{"compound": "wurtzite GaN", "space_group": "P63mc", "system": "As on N's site next to Mn on Ga's site, charge 0, spin 2, about C3v symmetry, nucleus: Ga with 4 N at 1.94 to 2.01 Å, 4.55 Å from the atom with the most spin", "method": "HSE06", "remark": "the isotropic part lacks core polarization", "isotropic ⁶⁹Ga hyperfine coupling a [MHz]": 5.87, "axial ⁶⁹Ga hyperfine coupling b (A∥ = a + 2b) [MHz]": 0.37}
{"compound": "Ta-site K in amorphous Ta₃₉Al₁₄N₄₇", "system": "average over sites", "method": "PBEsol on r²SCAN geometries", "remark": "not checked against measurements; a learned potential made the glass; other atoms move most in some hops; some hops don't start from their lowest state; sites were chosen for an easy hop of the host's atom", "barrier to hop into a neighbouring Ta vacancy [eV]": 0.49}
{"compound": "monoclinic ZrO₂", "space_group": "P2₁/c, no. 14", "system": "defect pair of hydrogen in an interstitial position and tantalum incorporated on the zirconium sublattice, charge +1, spin 1/2, about C1 symmetry, nucleus: Zr with 7 O at 2.05 to 2.28 Å, 3.43 Å from the atom with the most spin", "method": "DD-PBE0 on HSE06 geometries", "remark": "hardly checked against measurements for such a metal; this charge is never the stable one; the isotropic part lacks core polarization", "axial ⁹¹Zr hyperfine coupling b (A∥ = a + 2b) [MHz]": -0.32}
{"compound": "fluorinated rutile SnO2(110), with 9.3 F per nm²", "system": "reaction Sn* + 4 F* + 4 CF3COOH(g) → Sn vacancy + Sn(CF3COO)4(g) + 4 HF(g) at a top Sn atom (originally bonded to 5 O and 1 F), 1.29 nm² cell", "method": "rev-vdW-DF2//r²SCAN+rVV10", "remark": "r2SCAN+rVV10 missed its lab check on which materials etch; sensitive to the slab's thickness", "overall reaction energy per atom removed [eV]": 4.52}